[rev-vdW-DF2] Ni(PF₃)₄ adsorbed on (111)-oriented, Ni/Si-terminated NiSi after prior adsorption of 2.6 N(CH₃)₂ per nm², in-plane cell area 1.54 nm²: Ni-P bond length within the adsorbate = 2.10 Å, longest F-P bond length within the adsorbate = 1.58 Å